Mo(110)–amorphous Al2O3–Mo(110) junction with O added at an areal density of 6.2 nm⁻², O atom (bonded to 2 Al at 1.75 to 1.83 Å and 1 Mo at 2.17 Å; bonded to the added Mo; 3.7 Å into the amorphous Al2O3 from the electrode's outer plane) at Mo on Al's site (1.9 Å into the amorphous Al2O3 from the electrode's outer plane) in a stack | r²SCAN (remark: one small model of the interface; the stack has a lower, rebuilt form; includes a wider rearrangement of the stack) | oxygen net charge from Bader partitioning of the ground-state density -1.59 e | increase in electron population on the core-hole atom from states within about 1 eV of the Fermi energy -0.02
amorphous SiO2 with a surface OH density of 4.1 nm⁻², surface O atom (bonded to Si, and to Al of the adsorbate; 0.2 Å below the adsorbate-free surface's top heavy atom) beside reacted AlMe2(OiPr) (split into C4H10AlO (on O) and CH3 (on Si)), coverage 0.69 × 10¹⁴ cm⁻² | r2SCAN on r2SCAN+rVV10 geometries (remark: one small patch, and a learned potential made the glass; the surface is metastable, as it has a lower form; other products may be lower) | atoms-in-molecules (AIM) charge on O in the ground state -1.63 e | Q_Bader of O (final state, incl. core-hole charge) -0.89 e
bare Si(100), with buckled dimers (p(2×2)), O atom (in C4H10AlO; bonded to C and Al, and to Si of the surface) of reacted AlMe2(OiPr) (split into C4H10AlO (on Si) and CH3 (on Si)), coverage 0.85 per nm² | r2SCAN on r2SCAN+rVV10 geometries (remark: other products may be lower) | atoms-in-molecules (AIM) charge on O in the ground state -1.49 e | Q_Bader of O (final state, incl. core-hole charge) -0.90 e | adsorbate's uptake of Bader electrons in response to core ionisation (overstates the charge transfer) 0.28
a-Si3N4 with 4.3 NH2/nm² and 4.3 NH/nm², O atom (bonded to C, and to Si of the surface) of intact adsorbed butanal, coverage 0.86 × 10¹⁴ cm⁻² | r2SCAN on r2SCAN+rVV10 geometries (remark: one small patch, and a learned potential made the glass; the surface is metastable, as it has a lower form; at best metastable, as a reacted form is lower) | atoms-in-molecules (AIM) charge on O in the ground state -1.33 e | Q_Bader of O (final state, incl. core-hole charge) -0.77 e | adsorbate's uptake of Bader electrons in response to core ionisation (overstates the charge transfer) 0.29
clean α-Al2O3(0001) surface, surface O atom (bonded to H and 3 Al; 0.1 Å below the adsorbate-free surface's top heavy atom) beside reacted HF (split into F (on Al) and H (on O)), coverage 0.73 × 10¹⁴ cm⁻² | r2SCAN on r2SCAN+rVV10 geometries (remark: other products may be lower) | atoms-in-molecules (AIM) charge on O in the ground state -1.55 e | Q_Bader of O (final state, incl. core-hole charge) -0.94 e
wurtzite GaN (P63mc, No. 186), (B_Ga + O_N) complex, charge +1, atom: O with 3 Ga at 1.92 to 1.93 Å, part of the defect | r²SCAN | QTAIM atomic charge of O in the ground state -1.30 e
an extra O atom in amorphous Ta4N5, in one cell, at the highest saddle of the easiest endless path, with nearby atoms Ta 1.96, Ta 1.96, Ta 2.07 Å away | r²SCAN (remark: a learned potential made the glass) | Bader charge on O -1.17 e | approximate partial molar volume of oxygen (per atom) 9.5 Å³ | max. displacement u_max of the host atoms (reached by N) 0.46 Å
hydroxyl-covered anatase TiO2(001) with a terminal OH density of 4.7 × 10¹⁴ cm⁻², O atom (in C9H21O6Ti; bonded to H and O; donating an H bond to O) of the adsorbed product of the step O-Ti(OiPr)3* + O3 → O-Ti(OiPr)2(OCMe2-OOOH)* (earlier: Ti(OiPr)4 binds at O-H and loses OiPr as iPrOH), coverage 0.78 × 10¹⁴ cm⁻² | r2SCAN on r2SCAN+rVV10 geometries (remark: the real surface's full reconstruction is left out; the product may have lower forms) | atoms-in-molecules (AIM) charge on O in the ground state -0.58 e
hydroxylated monoclinic HfO2(-111), with 2.3 terminal OH and 2.3 bridging OH per nm², surface O atom (bonded to 3 Hf, and to Hf of the adsorbate; 1.2 Å below the adsorbate-free surface's top heavy atom) beside the adsorbed product of the step (O)2Hf(NMe2)2* + H2O → (O)2Hf(NMe2)(OH)* + HNMe2 (earlier: Hf(NMe2)4 binds at O-H and loses NMe2 as HNMe2, then the grafted group loses NMe2 as HNMe2 to another O-H), coverage 0.76 per nm² | r2SCAN on r2SCAN+rVV10 geometries (remark: the product may have lower forms) | atoms-in-molecules (AIM) charge on O in the ground state -1.37 e | Q_Bader of O (final state, incl. core-hole charge) -0.83 e
InGaZnO4 (P2/m, No. 10), (Mg_Zn + H_i) complex, row-ordered Ga/Zn, charge state +1 | r²SCAN | QTAIM charge of a single O atom 2.8 Å away from the defect centre -1.34 e | QTAIM charge of a single O atom 2.9 Å away from the defect centre -1.29 e | QTAIM charge of a single In atom 3.0 Å away from the defect centre 1.91 e | QTAIM charge of a single O atom 3.0 Å away from the defect centre -1.31 e | QTAIM charge of a single Ga atom 3.3 Å away from the defect centre 1.89 e | average Bader charge of 2 O atoms 3.6 Å from the defect center -1.30 e
bare TiSi2 (001) substrate (C54 phase), O atom (bonded to C; O-C 1.14 Å) of intact adsorbed W(CO)6, coverage 0.64 × 10¹⁴ cm⁻² | r2SCAN on r2SCAN+rVV10 geometries (remark: the thin slab distorts; the surface is metastable, as it has a lower form; at best metastable, as a reacted form is lower) | atoms-in-molecules (AIM) charge on O in the ground state -1.12 e
HfZrO4 (Pc, No. 7), (Al_Zr + F_O) complex, polar orthorhombic, layer-by-layer Hf/Zr ordering on (001), defect charge 0, O site (nearest neighbors: 2 Zr at 2.04–2.16 Å, 1 Hf at 2.13 Å) | r²SCAN | QTAIM charge of a single O atom 3.6 Å away from the defect centre -1.35 e | QTAIM charge of a single O atom 3.7 Å away from the defect centre -1.33 e | QTAIM charge of a single Hf atom 3.7 Å away from the defect centre 2.65 e | QTAIM charge of a single Zr atom 3.9 Å away from the defect centre 2.67 e | QTAIM charge of a single O atom 5.1 Å away from the defect centre -1.33 e
clean Mo(110), O atom (bonded to C and Hf) of intact adsorbed Hf(OMe)4, coverage 0.89 × 10¹⁴ cm⁻² | r2SCAN on r2SCAN+rVV10 geometries (remark: the hole is probably overscreened in this small cell) | Q_Bader of O (final state, incl. core-hole charge) -0.72 e | adsorbate's uptake of Bader electrons in response to core ionisation (overstates the charge transfer) 0.72
fully oxygen-covered TiN(111), with the O adatoms extending the N sublattice and a third of them carrying H, surface O atom (bonded to 3 Ti; 0.1 Å below the surface's top heavy atom; one of 8 alike) | r2SCAN on r2SCAN+rVV10 geometries (remark: an idealized termination) | atoms-in-molecules (AIM) charge on O in the ground state -1.21 e | Q_Bader of O (final state, incl. core-hole charge) -0.80 e
slab of orthorhombic Hf0.5Zr0.5O2 between the (001) faces of two tungsten electrodes, with a further 6.0 O atoms per square nanometre, O atom (bonded to 2 Zr at 2.10 to 2.33 Å and 2 Hf at 2.15 to 2.20 Å; 4.1 Å into the orthorhombic Hf0.5Zr0.5O2 from the electrode's outer plane that the polarization points towards) in a stack | r²SCAN (remark: one small model of the interface; the stack has a lower, rebuilt form) | oxygen net charge from Bader partitioning of the ground-state density -1.37 e | increase in electron population on the core-hole atom from states within about 1 eV of the Fermi energy 0.00
4H-SiC(0001), with one OH on each top Si atom, surface O atom (bonded to H and Si, and to Hf of the adsorbate; donating an H bond to O; level with the adsorbate-free surface's top heavy atom; one of 3 alike) beside intact adsorbed Hf(OMe)4, coverage 1.02 per nm² | r2SCAN on r2SCAN+rVV10 geometries (remark: an idealized termination) | atoms-in-molecules (AIM) charge on O in the ground state -1.50 e | Q_Bader of O (final state, incl. core-hole charge) -0.92 e | range of initial-state O 1s core-level shifts among like atoms (max − min) 0.19 eV
m-ZrO2, Sb_Zr center, charge +1, atom: O with 1 Sb at 2.03 Å and 3 Zr at 2.26 to 2.45 Å, 2.0 Å from the defect | r²SCAN | QTAIM atomic charge of O in the ground state -1.31 e | shift in the QTAIM atomic charge of O from its value in the defect-free crystal 0.05 e
rutile SnO2, (Sb_Sn + Zn_Sn) complex, defect charge of -1 | r²SCAN | average Bader charge of 2 O atoms 1.3 Å from the defect center -1.27 e | average Bader charge of 4 O atoms 2.6 Å from the defect center -1.27 e | average Bader charge of 2 O atoms 3.4 Å from the defect center -1.29 e | average Bader charge of 2 O atoms 3.5 Å from the defect center -1.28 e | average Bader charge of 2 O atoms 3.9 Å from the defect center -1.29 e | QTAIM charge of a single Sn atom 4.6 Å away from the defect centre 2.57 e
0.25 ML O(fcc)/Ir(111)-(2×2), O atom (bonded to H and C, and to Ir of the surface) of intact adsorbed CF3COOH, coverage 0.98 × 10¹⁴ cm⁻² | r2SCAN on r2SCAN+rVV10 geometries (remark: at best metastable, as a reacted form is lower; a bond of the surface opens) | atoms-in-molecules (AIM) charge on O in the ground state -1.02 e | Q_Bader of O (final state, incl. core-hole charge) -0.74 e | adsorbate's uptake of Bader electrons in response to core ionisation (overstates the charge transfer) 0.54
Si0.5Ge0.5(100), with OH on each dimer's Si and H on its Ge, on alternate sides of the row, O atom (in C5H8O2; bonded to C, and to Si of the surface; accepting an H bond from O) of reacted acetylacetone (enol) (inserted into a surface Ge-Si bond), coverage 0.82 per nm² | r2SCAN on r2SCAN+rVV10 geometries (remark: one random arrangement of the alloy; other products may be lower) | atoms-in-molecules (AIM) charge on O in the ground state -1.42 e | Q_Bader of O (final state, incl. core-hole charge) -0.84 e | adsorbate's uptake of Bader electrons in response to core ionisation (overstates the charge transfer) 0.33
tetragonal GeO2, (N_O + v_O) complex, charge +1, atom: O with 3 Ge at 1.76 to 1.87 Å, 3.9 Å from the defect | r²SCAN | QTAIM atomic charge of O in the ground state -1.31 e | shift in the QTAIM atomic charge of O from its value in the defect-free crystal -0.02 e
clean W(110), O atom (bonded to H and C, and to W of the surface) of intact adsorbed iPrOH, coverage 0.88 × 10¹⁴ cm⁻² | r2SCAN on r2SCAN+rVV10 geometries | atoms-in-molecules (AIM) charge on O in the ground state -1.24 e | Q_Bader of O (final state, incl. core-hole charge) -0.87 e | adsorbate's uptake of Bader electrons in response to core ionisation (overstates the charge transfer) 0.42
bixbyite In2O3, O_i center, defect charge of +2 | r²SCAN | QTAIM charge of a single O atom 2.7 Å away from the defect centre -1.26 e | QTAIM charge of a single O atom 2.8 Å away from the defect centre -1.27 e | average Bader charge of 2 In atoms 2.8 Å from the defect center 1.94 e | QTAIM charge of a single In atom 2.9 Å away from the defect centre 1.93 e | QTAIM charge of a single In atom 3.1 Å away from the defect centre 1.93 e | QTAIM charge of a single O atom 3.1 Å away from the defect centre -1.27 e
clean Co(0001), O atom (bonded to H and C, and to Co of the surface) of intact adsorbed MeOH, coverage 1.19 × 10¹⁴ cm⁻² | r2SCAN on r2SCAN+rVV10 geometries | atoms-in-molecules (AIM) charge on O in the ground state -1.19 e | Q_Bader of O (final state, incl. core-hole charge) -0.84 e | adsorbate's uptake of Bader electrons in response to core ionisation (overstates the charge transfer) 0.44
single O atom inserted into amorphous Ti35Si22N43, in one cell, at the most stable site, with nearby atoms Si 1.66, Ti 2.04, Ti 2.12, Ti 2.20 Å away | r²SCAN (remark: a learned potential made the glass) | Bader charge on O -1.52 e | approximate partial molar volume of oxygen (per atom) 6.2 Å³ | change in the cell's magnetic moment on adding O -0.29 μB | max. displacement u_max of the host atoms (reached by Ti) 0.36 Å
Ru(0001)-p(2×2)-O (θ = 1/4, hcp sites), surface O atom (bonded to Ru, and to C of the adsorbate; 0.8 Å above the adsorbate-free surface's top heavy atom) beside reacted PhSH (split into C6H5S (on O and Ru) and H (on Ru)), coverage 0.99 × 10¹⁴ cm⁻² | r2SCAN on r2SCAN+rVV10 geometries (remark: other products may be lower) | atoms-in-molecules (AIM) charge on O in the ground state -1.04 e | Q_Bader of O (final state, incl. core-hole charge) -0.69 e
CoSi2(111) without adsorbates, its outer trilayer consisting of one Co plane between two Si planes, O atom (bonded to H and C; donating an H bond to O) of intact adsorbed hexafluoroacetylacetone (enol), coverage 0.91 × 10¹⁴ cm⁻² | r2SCAN on r2SCAN+rVV10 geometries | atoms-in-molecules (AIM) charge on O in the ground state -1.20 e | Q_Bader of O (final state, incl. core-hole charge) -0.76 e | adsorbate's uptake of Bader electrons in response to core ionisation (overstates the charge transfer) 0.54
a-HfO2/a-SiO2 capacitor with TiN(001) top and bottom electrodes and an extra 1.7 O atoms per nm², O atom (bonded to 2 Hf at 1.95 to 1.96 Å with an angle of 156°; 2.7 Å from the defect's centre; 5.2 Å into the amorphous HfO2 from the electrode's outer plane) at an O vacancy (4.5 Å into the amorphous HfO2 from the electrode's outer plane) in a stack | r²SCAN (remark: one small model of the interface; a lower structure may be missing) | oxygen net charge from Bader partitioning of the ground-state density -1.30 e
pristine NiAl (110) facet, O atom (in C3NiO3; bonded to C; O-C 1.14 Å) of reacted Ni(CO)4 (split into C3NiO3 (on Al and Ni) and CO (on Ni)), coverage 1.08 × 10¹⁴ cm⁻² | r2SCAN on r2SCAN+rVV10 geometries (remark: other products may be lower) | atoms-in-molecules (AIM) charge on O in the ground state -1.12 e
bare (010) face of beta-Ga2O3, O atom (in ClMoO2; bonded to Mo, and to Ga of the surface) of the adsorbed product of the step MoO2Cl2 → MoO2Cl* + Cl*, coverage 0.73 × 10¹⁴ cm⁻² | r2SCAN on r2SCAN+rVV10 geometries (remark: the surface is metastable, as it has a lower form; the product may have lower forms) | atoms-in-molecules (AIM) charge on O in the ground state -1.00 e | Q_Bader of O (final state, incl. core-hole charge) -0.66 e | adsorbate's uptake of Bader electrons in response to core ionisation (overstates the charge transfer) 0.47
hexagonal La2O3 (P-3m1, No. 164), Zn_La center, charge -1, atom: O with 5 La at 2.42 to 2.81 Å, 3.5 Å from the defect | r²SCAN | QTAIM atomic charge of O in the ground state -1.42 e | shift in the QTAIM atomic charge of O from its value in the defect-free crystal 0.02 e
TiN(111)–orthorhombic Hf0.5Zr0.5O2–TiN(111) sandwich structure with its oxygen content raised by 5.6 atoms/nm², O atom (bonded to 2 Zr at 2.03 to 2.09 Å and 1 Hf at 2.05 Å; 3.8 Å into the orthorhombic Hf0.5Zr0.5O2 from the electrode's outer plane that the polarization points away from) in a stack | r²SCAN (remark: one small model of the interface; the oxide has a head-to-head domain wall) | oxygen net charge from Bader partitioning of the ground-state density -1.33 e | increase in electron population on the core-hole atom from states within about 1 eV of the Fermi energy 0.00